DFT results

| compound | space group | system | theory | result |
|---|---|---|---|---|
| As2TeSe2 | C2/m | (100) surface | r²SCAN | IP 5.09 eV |
| Fe4O9Ti2 (10-13) | P-3, No. 147 | - | r²SCAN | electron work function 4.90 eV |
| ordered Mg0.5Zn0.5Se | P-4m2, No. 115 | - | G0W0 with spin-orbit coupling | computed band gap Eg 3.46 eV |
| Er2Ga3Rh | Cm, No. 8 | - | r2SCAN+rVV10 | crystal density 9.50 g/cm³; energy above the convex hull of competing phases 49 meV/atom; DOS at EF 0.52 per eV per atom |
| BiCa2O6V | Cmc21, No. 36 | - | HSE06 | computed minimum direct band gap 4.15 eV; computed Eg^SOC 3.99 eV |
| AuLi8 | I4/mmm, No. 139 | - | PBEsol | net magnetic moment μ 0.00 μB per atom |
| Nb4V3 (001) | Fmmm, No. 69 | - | r²SCAN | electron work function 4.70 eV |
| Li2RhGa | F-43m | - | r²SCAN | crystal density 5.91 g/cm³; energy above the convex hull of competing phases -45 meV/atom; E_coh per atom 3.35 eV atom⁻¹; DOS at EF 0.31 per eV per atom |